Computed values

We ran GGA-PBEsol on AgCuIn2Te4 in I-4 and found that its formation energy from the elements is -0.22 eV atom⁻¹.
We ran LDA on Ga2SeS in R3m, No. 160 and found that its formation energy from the elements is -0.63 eV atom⁻¹.
We ran GGA-PBEsol on MgCo2In in Fm-3m, No. 225 and found that its formation energy from the elements is 0.09 eV atom⁻¹.
We ran RPA@r2SCAN on NbPt2 in I4/mmm and found that its formation energy from the elements is -0.73 eV atom⁻¹.
When Ti2Ni3 in C2/m, No. 12 is calculated with HSE (remark: doubtful: it includes the strain energy of another functional's geometry), the formation energy from the elements is -0.31 eV atom⁻¹.
When Zr2CN in P4mm, No. 99 is calculated with LDA (remark: doubtful: it includes the strain energy of another functional's geometry), the formation energy from the elements is -1.72 eV atom⁻¹.
When Hf2TiS3Se2Te in Cm, No. 8 is calculated with r2SCAN+D3(BJ), the formation energy from the elements is -1.50 eV atom⁻¹.
We ran SevenNet-l3i5 (machine-learned potential) on BaCdPt2Ga in I-4m2, No. 119 and found that its formation energy from the elements is -0.65 eV atom⁻¹.